GGA-PBEsol run on CdZn₄STe₄ (I4̄), on the lattice of MgZn4STe4 (remark: without LO-TO splitting) finished: ω_max(Γ) = 285 cm-1
MS1 run on ZrPtSn intermetallic (F4̄3m) finished: theoretical smallest valence-to-conduction band gap at the same k-point = 1.851 eV
HSE06 hybrid DFT run on NiAuAl2 (P3m1) (remark: without LO-TO splitting) finished: ω_max(Γ) = 362 cm-1
PET-OMat-S (machine-learned potential) run on KNa2Au3SbP (R3m), -1.6% biaxial strain in the (0001) plane finished: wavenumber of the lowest-lying optical phonon at the Brillouin zone centre (negative if imaginary) = 36.09 cm-1
GGA-PBEsol run on Hf₄VRu intermetallic (P4/mmm) (remark: not the ground state) finished: bulk elastic modulus = 129 GPa
GGA-PBEsol run on CsRbGeCl₄ (I4mm), +2% uniaxial strain along [110] (remark: doubtful: two programs disagree under PBEsol) finished: wavenumber of the lowest-lying optical phonon at the Brillouin zone centre (negative if imaginary) = -33.70 cm-1
r2SCAN meta-GGA run on NbO (niobium oxide) (Pm3̄m), at 5 GPa finished: a = 4.191 Å, volumetric mass density = 7.368 g/cc, ⟨d_NN⟩ = 2.096 Å, minimum first-shell coordination distance d_min of O = 2.096 Å, maximum first-shell bond length around oxygen = 2.096 Å, volumetric strain = -1.829 % [experimental value: NbO (NaCl-related, Pm-3m) at ambient pressure: density 7.27 g/cm³; NbO (cubic, Pm-3m) at ambient pressure: a = 4.211 Å]
DFT-LDA run on YZr₂Pt₃ intermetallic (P4/mmm) finished: theoretical VBM–CBM gap = 0.00 eV
optB88-vdW run on AlAsSiSe (P3m1), +2% uniaxial strain along [11-20] finished: strain-induced change in total energy = 2.941 meV atom⁻¹, axial stress under uniaxial loading (tensile positive) = 1.889 GPa
PBEsol+U+SOC run on NaZnCl3 (R-3) (remark: doubtful) finished: reciprocal of the direction-averaged inverse hole effective mass = 1.733 m₀
AM05 run on Pt₂SnSiS₂ (P2₁) finished: volume per atom = 17.7 Å³ per atom
MACE-MPA-0 (machine-learned potential) run on TaTiW₂ intermetallic (Imm2) finished: E_f = -0.07 eV atom⁻¹